r2SCAN+rVV10 predicts that one Rh atom on free-standing pristine monolayer 1H-MoS2, at 4% biaxial tension (adatom at its adsorption site, supercell with 81 sheet atoms) has a top filled electronic level, measured from the vacuum level on the side where the atom sits of -5.56 eV and a lowest unoccupied eigenvalue aligned to the electrostatic vacuum potential on the atom's side of -5.22 eV.

DFT (r2SCAN) predicts that a Zn atom (bonded to 4 O; 4.00 Å from the defect) at an O vacancy (charge 0; the missing O was bonded to 1 Ga and 3 Zn; nearest metals Ga at 1.4 Å, Zn at 1.7 Å, Zn at 2.0 Å, Zn at 2.2 Å and In at 2.9 Å) in amorphous oxide with a metal composition of In:Ga:Zn = 1:1:2 (remark: such values missed their lab check; a learned potential made the glass) has a ⁶⁷Zn C_Q of 22.1 MHz and an asymmetry ηQ of the quadrupole coupling tensor of 0.59.

PBEsol on HSE06 geometries gives interstitial Tc (Tc_i) in Si (charge 0, spin 1/2, about D2d symmetry, nucleus: Si with 4 Si at 2.35 to 2.39 Å and 1 Tc at 2.74 Å, 2.74 Å from the atom with the most spin, mean of 4 alike) (remark: not a gapped ground state in this method; sensitive to the k-mesh; the isotropic part lacks core polarization) an isotropic HFCC of ²⁹Si of 5.56 MHz and an anisotropic ²⁹Si hyperfine constant b (A∥ = a + 2b) of -0.04 MHz.

PBE0-D3(BJ) on r2SCAN+rVV10 geometries gives the reaction P-O + H2 → P-H + H-O of one molecule with one P-O bond in B- and P-doped silica glass with B:P:Si = 3:2:14 (simulated as Si28B6P4O75) (at one 1.58 Å bond of the attacked PO4 unit, selected for low transition-state energy, the leaving O bridging 1 P and 1 Si at an angle of 122°) (remark: the glass is a bond-switching model) a computed zone-center band gap of the bare supercell before adding the molecule of 7.63 eV, a computed HOMO–LUMO gap of the reactant-complex cell at Γ of 7.70 eV and a computed Γ–Γ gap of the periodic cell in the product configuration of 7.90 eV.